bare Ru(0001), methoxo(methyl)bis(methylcyclopentadienyl)hafnium adsorbed on a full inhibitor layer of bis(dimethylamino)dimethylsilane (bound by SiMe2(NMe2)2 → SiC6H17N2* + ½ H2; 1.9 per nm²), 1.57 nm² cell
functional: optB88-vdW//r2SCAN+rVV10
remark: not checked against measurements
adsorption energy of the intact molecule, negative when bound: -1.01 eV